Formula  Symmetry  Case  Method  Remark  Substitution energy [eV]
reidite (zirconium orthosilicate)  I4₁/a, No. 88  sulfur at the oxygen position (SO), substitution level 1/16  r²SCAN  -  5.6
BaNi2As2O8  R-3  Al substituting for Ni, 1 in 8  r2SCAN+rVV10  doubtful: it includes the strain energy of another functional's geometry  -2.9
rhombohedral Ta₂Cr₂O₁₁  R3̄m, No. 166  sulfur at the oxygen position (SO) (site 3 of 3), substitution level 1/22  rVV10  -  2.3
α-quartz GeO2  P3121  W substituting for Ge, 1 in 9  LDA  doubtful: it includes the strain energy of another functional's geometry  1.5
trigonal Cu₂Al₃  P3̄m1, No. 164  gallium at the copper position (GaCu), substitution level 1/12  PET-MAD-S 1.6 (machine-learned potential)  -  1.5
rhombohedral In₃AlAs₄  R3̄m, No. 166  antimony at the indium position (SbIn) (site 2 of 2), substitution level 1/12  GGA-PBEsol  -  0.2
orthorhombic V₂TiMoO₈  Cmm2, No. 35  sulfur at the oxygen position (S_O) (site 3 of 4), substitution level 1/16  r2SCAN+D3(BJ)-ATM  doubtful: it includes the strain energy of another functional's geometry  4.2
zinc-blende gallium(III) arsenide  -  antimony at the gallium position (SbGa), substitution level 1/16  GGA-PBEsol  -  2.3
Cd5HgSe6  Cm  I substituting for Se (site 4 of 6), 1 in 18  GGA-PBEsol  -  0.6
trigonal WMoCu₂Al₈  P312, No. 149  gallium at the aluminum position (GaAl) (next to 6 Al, 3 Cu and 3 W), substitution level 1/24  PET-OMat-S (machine-learned potential)  -  0.2
cubic Ir₂AuTe₄  Fd3̄m, No. 227  bromine at the tellurium position (BrTe), substitution level 1/32  PET-OMAD-S (machine-learned potential)  -  0.3
trigonal zinc(II) oxide (ZnO)  P3m1, No. 156  aluminum at the zinc position (AlZn) (site 4 of 5), substitution level 1/15  LDA  doubtful: it includes the strain energy of another functional's geometry  -2.6
tetragonal SrMgIn₃  I4̄m2, No. 119  silver at the indium position (AgIn) (5-fold site), substitution level 1/15  r2SCAN+SOC  doubtful: it includes the strain energy of another functional's geometry  0.2
cubic zirconium vanadate  Pa3̄, No. 205  arsenic at the oxygen position (As_O) (next to 1 V), substitution level 1/28  HSE  -  5.7
hexagonal La₃AgSnS₇  P6₃, No. 173  bromine at the sulfur position (BrS) (site 3 of 3), substitution level 1/28  r2SCAN+D3(BJ)  doubtful: it includes the strain energy of another functional's geometry  1.1
LaAg3Al  I4mm  In substituting for Al, 1 in 5  optB88-vdW  doubtful: it includes the strain energy of another functional's geometry  0.3
monoclinic Sc₂CuSe  P2₁/m, No. 11  tellurium at the selenium position (TeSe), substitution level 1/8  LDA  doubtful: it includes the strain energy of another functional's geometry  1.5
tetragonal Ba₂Au  I4₁/amd, No. 141  platinum at the gold position (PtAu), substitution level 1/8  GGA-PBEsol  -  -0.5
rhombohedral Ti₄MoC₅  R3̄m, No. 166  boron at the carbon position (BC) (site 1 of 3), substitution level 1/20  BEEF-vdW  doubtful: it includes the strain energy of another functional's geometry  1.1
Ta3W4Cr  P4/mmm  V substituting for W (14-fold site), 1 in 16  r²SCAN  -  0.0
rhombohedral SrBi₂ZrO₆  R3, No. 146  antimony at the bismuth position (SbBi) (site 2 of 2), substitution level 1/8  LDA  doubtful: it includes the strain energy of another functional's geometry  0.4
triclinic In₃Al₃P₅As  P1, No. 1  cadmium at the indium position (CdIn) (site 2 of 3), substitution level 1/6  TM  doubtful: it includes the strain energy of another functional's geometry  1.2
In2GeGa2Te5  Cm  Pb substituting for Ga (site 2 of 2), 1 in 6  MACE-MPA-0 (machine-learned potential)  -  -0.1
cubic LaCu₇O₁₂  Im3̄, No. 204  platinum at the copper position (PtCu) (6-fold site), substitution level 1/14  optPBE-vdW  doubtful: it includes the strain energy of another functional's geometry  -0.6